Calculated properties

## TiTa2NbC4 in P4mm, tetragonal, (110) facet, film thickness 11.0 Å
HSE06 hybrid DFT results
work function: 3.52 eV

## Mg3PdZn in C2/m, (001) surface, 11.3 Å film
MS-B86bl results
work function: 3.60 eV

## TaW5Mo4 in P4/mmm, (110) surface, 8.9 Å film
DFT (PBEsol) results
work function: 4.79 eV

## HfZrCSi, (110)-cut slab, approximately 12 Å thick, indexed in the ordered unit cell, with Ti on the outermost Si sites
DFT (PBEsol) results
work function: 3.40 eV